Simulation summary

Task: estimate the hybrid DFT (HSE06) result for Sb substituting for S in LiAgAl2S4 (I-4) (1 in 16).
Answer: cell length a 5.706 Å, cell length c 10.39 Å, average nearest-neighbor distance at the 4-coordinate dopant site 2.662 Å and relative change in volume per atom 2.627 %

Task: estimate the DFT-PBEsol result for Mo4CoGaSe7S (R3m).
Answer: DOS within ~0.4 eV of E_F 0.521 states/eV per atom, near-E_F spin polarization -25.66 %, maximum local spin moment 0.684 Bohr magnetons and energy relative to the composition-weighted average of Mo4CoGaS8 and Mo4CoGaSe8 in their F-43m forms 39.11 meV atom⁻¹

Task: estimate the DFT-PBEsol result for the (110) facet of Mo1 Rh4 Zr5 (P4/mmm, No. 123) (4.7 Å thick).
Answer: surface energy per unit area 1.8 J m⁻²

Task: estimate the DFT (r2SCAN) result for the (100) facet of ordered Ge0.5Si0.5C (Ama2, No. 40) (13.2 Å thick) (remark: doubtful: the cells may differ in a second way, such as a distortion that only some of them made, so their differences needn't come from the stated change).
Answer: surface energy per unit area -0.3 J m⁻²

Task: estimate the hybrid DFT (HSE06) result for Pt1 Ru4 (P63/mmc, No. 194).
Answer: compression modulus 338 GPa

Task: estimate the DFT (r2SCAN) result for the point defect Cd_{In} in ordered PdIn0.75Al0.25 (R3, No. 146) (1/12 substitution) (remark: doubtful).
Answer: energy of substitution 0.5 eV

Task: estimate the DFT (r2SCAN) result for the (11-20) facet of C1 Zr3 (R-3m, No. 166) (9.7 Å thick).
Answer: vacuum work function 3.1 eV

Q: What does DFT-PBEsol give for the point defect N_{O} in hexagonal gadolinium oxysulfide (dopant: N, 8.33%)?
A: The total magnetization of the cell is 83 Bohr magnetons and the maximum local spin moment is 6.776 Bohr magnetons.